Si(nPr)Cl3 adsorbed on dried amorphous SiO2, with strained, exposed Si and 1.4 free OH per nm², coverage 0.69 per nm², intact
functional: r²SCAN+rVV10
remark: one small patch, and a learned potential made the glass; the surface is metastable, as it has a lower form; at best metastable, as a reacted form is lower in r2SCAN+rVV10
shortest hydrogen bond (O-H···Cl, from the surface's H to the acceptor): 2.55 Å
largest change in Si-Cl bond length on adsorption: 0.020 Å